adsorbed H atom on the Si-terminated NbSi$_2$(10-12) surface precovered with 3.9 SiCl/nm², lateral cell area: 1.53 nm² by rev-vdW-DF2 => Bader net charge Q$_{ads}$ -0.55 e, adsorption-induced work function change -0.01 eV, top harmonic vibrational frequency of the adsorbed species 1345 1/cm
Mo(CO)6 adsorbed on amorphous HfO2 with 6.7 F per nm², coverage 0.84 per nm², intact by r²SCAN+rVV10 (remark: one small patch, and a learned potential made the glass; the surface is metastable, as it has a lower form) => sum of the net atomic Bader charges over the adsorbate 0.05 e, change in vacuum level on adsorption -0.64 eV
CH2OH adsorbed on Ru(0001) precovered with 2.9 PF3 per nm², 1.02 nm² cell by rev-vdW-DF2 => Bader net charge Q$_{ads}$ -0.19 e, adsorption-induced work function change -0.33 eV, top harmonic vibrational frequency of the adsorbed species 3540 1/cm
AsH$_3$/Si(110):H, with each top-layer Si bonded to a single H, non-dissociative adsorption, θ = 0.80 nm⁻² by r²SCAN+rVV10 => sum of the net atomic Bader charges over the adsorbate 0.00 e, change in vacuum level on adsorption 0.00 eV
N$_2$ on Rh(111) with 1.9 preadsorbed MeCp ligands per nm², lateral cell area: 1.57 nm² by rev-vdW-DF2 => Bader net charge Q$_{ads}$ -0.27 e, adsorption-induced work function change 0.15 eV, top harmonic vibrational frequency of the adsorbed species 2098 1/cm
Ir(PF$_3$)$_4$ adsorbed on the Ir(111) surface precovered with 3.7 × 10^14 N atoms/cm², lateral cell area: 1.61 nm² by rev-vdW-DF2 (remark: an adsorbed state may be short-lived) => Bader net charge Q$_{ads}$ 0.24 e, adsorption-induced work function change -0.51 eV, top harmonic vibrational frequency of the adsorbed species 906 1/cm
SiH$_4$* on Co/Si-terminated CoSi(100) bearing 3.2 pre-adsorbed N,N′-dimethylacetamidinate (Me-amd) ligands per nm², 1.56 nm² cell, Me-amd: N,N'-dimethylacetamidinate by rev-vdW-DF2 (remark: it may split as it lands; the layer has a lower arrangement that the search missed) => Bader net charge Q$_{ads}$ -0.17 e, adsorption-induced work function change 0.20 eV, top harmonic vibrational frequency of the adsorbed species 2109 1/cm
Pt(CH3)2(CO) adsorbed on Pt(111) by rev-vdW-DF2 => Bader net charge Q$_{ads}$ 0.13 e, work function change upon adsorption at one adsorbate per 1.29 nm² -0.44 eV, top harmonic vibrational frequency of the adsorbed species 3058 1/cm
CH2 adsorbed on Al/Sc-terminated Al3Sc(111) precovered with 8.6 CH3 per nm², 1.16 nm² cell by rev-vdW-DF2 => Bader net charge Q$_{ads}$ -1.45 e, adsorption-induced work function change 0.07 eV, top harmonic vibrational frequency of the adsorbed species 3031 1/cm
MoH2Cp2 adsorbed on Si-terminated tetragonal MoSi2(112) precovered with 3.0 (Cp) per nm², lateral cell area: 1.65 nm² by rev-vdW-DF2 (remark: the search may have missed a lower arrangement of the layer) => Bader net charge Q$_{ads}$ 0.05 e, adsorption-induced work function change -0.73 eV, top harmonic vibrational frequency of the adsorbed species 3169 1/cm
CoCp(CO)2 adsorbed on hydroxylated wurtzite ZnO(0001), with 5.6 bridging OH per nm², non-dissociative adsorption, θ = 0.92 nm⁻² by r²SCAN+rVV10 (remark: the slab has an unscreened polarization field; a bond of the surface opens) => sum of the net atomic Bader charges over the adsorbate 0.03 e, change in vacuum level on adsorption 1.12 eV
Ru/Si-terminated CsCl-type RuSi(110) precovered with 14.4 F per nm², with SiH$_2$ adsorbed, lateral cell area: 0.97 nm² by rev-vdW-DF2 (remark: the surface itself rearranges; the layer rearranges into a lower form than its reference; an adsorbed state may be short-lived; the layer has a lower arrangement that the search missed; the search may have missed a lower arrangement of the layer; may include a further rebuilding of the surface; the layer is metastable) => Bader net charge Q$_{ads}$ 0.59 e, adsorption-induced work function change -0.54 eV, top harmonic vibrational frequency of the adsorbed species 2212 1/cm